Relaxed structures from a DFT study of RuCp2 adsorbed on bare InAs(110)

They can include metastable forms and reference structures, such as a clean host or a free molecule. Learned potentials proposed many of the starting structures, and made any amorphous part.

A slab (As30C10H10In30Ru), relaxed in r2SCAN+rVV10 with the first 24 atoms held:
81
Lattice="12.9027 0 0 0 12.1648 0 0 0 30" pbc="T T F"
As 2.15 1.718 5.001
As 6.451 1.719 5
As 10.752 1.718 5.001
As 2.151 7.801 5
As 6.451 7.801 5
As 10.752 7.801 5
In 0 0.429 5.724
In 4.301 0.43 5.723
In 8.601 0.43 5.723
In 0 6.512 5.723
In 4.301 6.512 5.723
In 8.602 6.512 5.723
In 2.15 3.001 7.326
In 6.451 3 7.326
In 10.753 3.001 7.326
In 2.151 9.083 7.326
In 6.451 9.083 7.326
In 10.752 9.083 7.326
As 0 4.536 7.421
As 4.301 4.535 7.42
As 8.602 4.535 7.42
As 0 10.617 7.421
As 4.301 10.618 7.421
As 8.602 10.618 7.421
In 4.301 0.002 9.559
In 8.603 0.003 9.56
In 12.901 0.004 9.558
As 2.15 1.553 9.566
As 6.451 1.553 9.566
As 10.753 1.557 9.566
In 0.004 6.073 9.57
In 4.301 6.081 9.564
In 8.598 6.072 9.568
As 2.15 7.628 9.561
As 6.452 7.627 9.56
As 10.752 7.62 9.559
As 0.007 4.54 11.728
As 8.595 4.538 11.723
As 4.299 4.56 11.71
As 0.003 10.604 11.683
As 4.303 10.607 11.689
As 8.596 10.609 11.689
In 2.163 3.006 11.803
In 6.436 3.01 11.801
In 10.753 3.013 11.802
In 2.157 9.07 11.802
In 6.447 9.067 11.801
In 10.75 9.086 11.782
In 4.301 0.409 13.386
In 8.61 0.418 13.378
In 12.888 0.409 13.373
In 0.008 6.539 13.405
In 8.597 6.535 13.401
In 4.297 6.426 13.56
As 2.137 1.678 14.117
As 6.457 1.692 14.121
As 10.752 1.708 14.12
As 2.151 7.827 14.131
As 6.452 7.819 14.128
As 10.752 7.817 14.117
H 4.29 3.679 14.706
C 4.205 4.424 15.483
H 1.989 4.573 15.802
H 6.35 4.883 15.976
C 2.983 4.863 16.106
C 5.304 5.026 16.198
H 4.379 0.959 16.855
C 3.329 5.758 17.162
C 4.754 5.859 17.22
Ru 4.168 3.78 17.553
C 4.303 1.611 17.712
H 2.633 6.279 17.801
H 5.319 6.467 17.909
H 2.094 1.784 18.017
H 6.443 2.063 18.182
C 3.092 2.051 18.326
C 5.399 2.2 18.414
C 3.439 2.915 19.41
C 4.864 3.007 19.464
H 2.746 3.41 20.073
H 5.435 3.583 20.175

A slab (As30C10H10In30Ru), relaxed in r2SCAN+rVV10 with the first 24 atoms held:
81
Lattice="12.9027 0 0 0 12.1648 0 0 0 30" pbc="T T F"
As 2.15 1.718 5.001
As 6.451 1.719 5
As 10.752 1.718 5.001
As 2.151 7.801 5
As 6.451 7.801 5
As 10.752 7.801 5
In 0 0.429 5.724
In 4.301 0.43 5.723
In 8.601 0.43 5.723
In 0 6.512 5.723
In 4.301 6.512 5.723
In 8.602 6.512 5.723
In 2.15 3.001 7.326
In 6.451 3 7.326
In 10.753 3.001 7.326
In 2.151 9.083 7.326
In 6.451 9.083 7.326
In 10.752 9.083 7.326
As 0 4.536 7.421
As 4.301 4.535 7.42
As 8.602 4.535 7.42
As 0 10.617 7.421
As 4.301 10.618 7.421
As 8.602 10.618 7.421
As 2.15 1.546 9.56
As 6.452 1.543 9.559
As 10.753 1.537 9.559
In 4.301 6.086 9.557
In 8.602 6.087 9.56
In 12.901 6.088 9.557
As 2.15 7.636 9.566
As 6.451 7.638 9.567
As 10.752 7.64 9.566
In 0.005 12.154 9.571
In 4.299 12.162 9.568
In 8.6 12.155 9.567
As 0.001 4.519 11.678
As 4.307 4.522 11.684
As 8.595 4.531 11.693
As 0.01 10.623 11.731
As 4.294 10.648 11.72
As 8.596 10.619 11.721
In 2.158 2.99 11.799
In 6.451 2.983 11.798
In 10.747 3.003 11.783
In 2.165 9.085 11.806
In 6.432 9.098 11.8
In 10.755 9.096 11.802
In 8.595 0.448 13.401
In 0.008 0.46 13.406
In 4.307 6.485 13.382
In 8.607 6.506 13.384
In 12.886 6.486 13.37
In 4.284 0.357 13.569
As 6.452 1.736 14.126
As 10.748 1.733 14.117
As 2.143 1.759 14.133
As 2.142 7.743 14.112
As 6.451 7.782 14.122
As 10.755 7.791 14.12
H 4.352 9.841 14.751
C 4.106 10.569 15.512
H 1.871 10.438 15.639
C 2.791 10.847 16.028
H 6.127 11.293 16.193
C 5.056 11.296 16.322
H 4.576 7.137 16.858
C 2.931 11.761 17.114
C 4.321 12.037 17.296
Ru 3.975 9.894 17.567
H 2.123 0.014 17.694
C 4.355 7.755 17.715
H 2.123 7.663 17.846
H 4.743 0.534 18.035
C 3.057 8.037 18.237
H 6.384 8.445 18.357
C 5.315 8.455 18.506
C 3.213 8.917 19.352
C 4.61 9.174 19.519
H 2.419 9.314 19.964
H 5.053 9.799 20.279

A slab (As30C10H10In30Ru), relaxed in r2SCAN+rVV10 with the first 24 atoms held:
81
Lattice="12.9027 0 0 0 12.1648 0 0 0 30" pbc="T T F"
As 2.15 1.718 5.001
As 6.451 1.719 5
As 10.752 1.718 5.001
As 2.151 7.801 5
As 6.451 7.801 5
As 10.752 7.801 5
In 0 0.429 5.724
In 4.301 0.43 5.723
In 8.601 0.43 5.723
In 0 6.512 5.723
In 4.301 6.512 5.723
In 8.602 6.512 5.723
In 2.15 3.001 7.326
In 6.451 3 7.326
In 10.753 3.001 7.326
In 2.151 9.083 7.326
In 6.451 9.083 7.326
In 10.752 9.083 7.326
As 0 4.536 7.421
As 4.301 4.535 7.42
As 8.602 4.535 7.42
As 0 10.617 7.421
As 4.301 10.618 7.421
As 8.602 10.618 7.421
As 2.149 1.544 9.559
As 6.451 1.546 9.561
As 10.752 1.537 9.558
In 4.3 6.083 9.559
In 8.602 6.085 9.557
In 12.9 6.086 9.56
As 2.15 7.635 9.566
As 6.45 7.634 9.566
As 10.75 7.638 9.566
In 0.003 12.155 9.567
In 4.301 12.163 9.565
In 8.597 12.155 9.57
As 0.004 4.527 11.69
As 4.296 4.524 11.689
As 8.597 4.519 11.681
As 0.004 10.619 11.722
As 4.302 10.643 11.71
As 8.592 10.622 11.728
In 2.151 2.985 11.8
In 6.442 2.987 11.804
In 10.753 3.002 11.781
In 2.164 9.093 11.799
In 6.437 9.087 11.803
In 10.749 9.095 11.802
In 0.002 0.451 13.4
In 8.59 0.456 13.405
In 4.298 6.49 13.385
In 8.617 6.487 13.371
In 12.894 6.501 13.379
In 4.304 0.344 13.562
As 2.147 1.735 14.126
As 6.449 1.744 14.133
As 10.75 1.734 14.117
As 2.144 7.777 14.12
As 6.464 7.754 14.114
As 10.749 7.789 14.12
H 4.309 9.768 14.697
C 4.423 10.506 15.477
H 6.644 10.582 15.781
H 2.296 11.028 15.991
C 5.662 10.903 16.094
C 3.348 11.138 16.205
H 4.079 7.047 16.827
C 5.352 11.8 17.16
C 3.931 11.944 17.229
Ru 4.453 9.846 17.542
C 4.215 7.685 17.686
H 6.068 0.128 17.798
H 3.389 0.399 17.927
H 6.438 7.746 17.925
H 2.115 8.237 18.225
C 5.463 8.058 18.267
C 3.171 8.32 18.426
C 5.193 8.926 19.369
C 3.776 9.088 19.467
H 5.929 9.379 20.015
H 3.254 9.683 20.2
